{"compound": "Ca6P3N", "space_group": "R-3", "method": "r²SCAN+rVV10", "rms atomic displacement of calcium per Cartesian direction at 298 K [Å]": 0.109, "rms atomic displacement of phosphorus per Cartesian direction at 298 K [Å]": 0.107, "rms atomic displacement of nitrogen per Cartesian direction at 298 K [Å]": 0.101}
{"compound": "CuPSe4", "space_group": "C2/c", "system": "conduction electrons", "method": "HSE06+SOC", "absolute Seebeck coefficient S(T = 900 K) at doping level N = 1e+18 cm⁻³ [μV K⁻¹]": -685, "absolute Seebeck coefficient S(T = 900 K) at doping level N = 1e+19 cm⁻³ [μV K⁻¹]": -540, "absolute Seebeck coefficient S(T = 900 K) at doping level N = 1e+20 cm⁻³ [μV K⁻¹]": -343, "absolute Seebeck coefficient S(T = 900 K) at doping level N = 1e+21 cm⁻³ [μV K⁻¹]": -149}
{"compound": "Na3Mg(CO3)2Cl", "space_group": "Fd-3", "method": "r²SCAN", "max. polar LO freq. [cm^-1]": 1536}
{"compound": "Ca4Mg4Fe3H22", "space_group": "P-43m", "method": "r²SCAN", "ΔH_f [eV per atom]": -0.47}
{"compound": "GaZrMoO6", "space_group": "P42nm", "method": "r²SCAN+U and HSE06", "frequency ω of the strongest infrared-active mode [cm^-1]": 475, "IR intensity of the most intense mode [km/mol]": 2591, "total infrared absorption intensity [km/mol]": 14022, "max. polar LO freq. [cm^-1]": 799}
{"compound": "Ba2SrBi2", "space_group": "Cmc21", "system": "conduction electrons", "method": "r²SCAN+SOC", "remark": "The undoped crystal's own electrons and holes change the coefficient by 10 μV/K or more up to 10¹⁸ per cm³ at 900 K, and the second set's often at heavier doping and lower temperature too. Those values hang on the gap, and on giving electrons and holes the same relaxation time. r2SCAN usually makes a gap too narrow. HSE06 gives these bands a gap of 0.88 eV", "maximum power factor per unit relaxation time (PF/τ) for Seebeck magnitudes ≥ 100 μV/K at 300 K [×10¹⁰ W/(m K² s)]": 2.8, "maximum power factor per unit relaxation time (PF/τ) for Seebeck magnitudes ≥ 100 μV/K at 600 K [×10¹⁰ W/(m K² s)]": 7.8}
{"compound": "Sr4P2Te", "space_group": "Fd-3m", "method": "r²SCAN and r²SCAN+rVV10", "clamped-ion dielectric permittivity ε(∞)": 4.74, "vibrational part of the static dielectric constant": 3.79, "optical index n": 2.18, "Δn": 0.000, "reflectance R (hν < E_g)": 0.137, "electronic polarisability [Å³ per formula unit]": 36.4}
{"compound": "HoBi2O4Cl", "space_group": "P4/mmm", "method": "r²SCAN+SOC", "thermoelectric power of the undoped crystal parallel to the a axis at 900 K [μV K⁻¹]": -653, "undoped c-axis Seebeck coefficient at 900 K [μV K⁻¹]": -515}
{"compound": "Zn2SiS4", "space_group": "I-42m", "method": "r²SCAN", "max. polar LO freq. [cm^-1]": 557}
{"compound": "NbOI3", "space_group": "C2", "method": "r²SCAN and r²SCAN+rVV10", "remark": "signs depend on the cell's orientation", "electro-optic coefficient r63 [pm/V]": -0.39, "electro-optic coefficient r41 [pm/V]": -0.14}
{"compound": "α-zinc diphosphide", "space_group": "P43212", "method": "r²SCAN", "largest electro-optic tensor element r_ij [pm/V]": 0.02, "largest EO figure of merit n³r [pm/V]": 0.63, "maximum electro-optic figure of merit n³r/ε (ε along the field) [pm/V]": 0.06}
{"compound": "Ba4Bi2O", "space_group": "I4mm", "system": "conduction electrons", "method": "r²SCAN+SOC", "remark": "The undoped crystal's own electrons and holes change the coefficient by 10 μV/K or more up to 10¹⁸ per cm³ at 600 K and up to 10¹⁹ at 900 K, and the second set's often at heavier doping and lower temperature too. Those values hang on the gap, and on giving electrons and holes the same relaxation time. r2SCAN usually makes a gap too narrow. HSE06 gives these bands a gap of 0.49 eV", "absolute Seebeck coefficient S(T = 300 K) at doping level N = 1e+18 cm⁻³ [μV K⁻¹]": -311, "absolute Seebeck coefficient S(T = 300 K) at doping level N = 1e+19 cm⁻³ [μV K⁻¹]": -138, "absolute Seebeck coefficient S(T = 300 K) at doping level N = 1e+20 cm⁻³ [μV K⁻¹]": -45, "absolute Seebeck coefficient S(T = 300 K) at doping level N = 1e+21 cm⁻³ [μV K⁻¹]": -34}